DFT results

## Na2La2Ag(BO3)3 in Amm2
r²SCAN results
density: 4.66 g/cm³
energy above competing phases: 40 meV/atom
cohesive energy: 6.03 eV/atom

## Ta5Si4 in Pnma, no. 62, NSP calculation
r²SCAN results
density: 12.08 g/cm³
cohesive energy: 7.01 eV/atom
states at Fermi level: 0.486 per eV per atom

## Sn3As2 in R-3m, no. 166
r2SCAN+rVV10 results
density: 6.66 g/cm³
energy above competing phases: 20 meV/atom
cohesive energy: 3.37 eV/atom
states at Fermi level: 0.29 per eV per atom

## BiO(NO3) in Aem2, no. 39
r2SCAN+rVV10 results
density: 6.08 g/cm³
energy above competing phases: 43 meV/atom
cohesive energy: 3.89 eV/atom
measured: BiO(NO3) (phase not stated): density = 4.93 g/cm³ (298 K)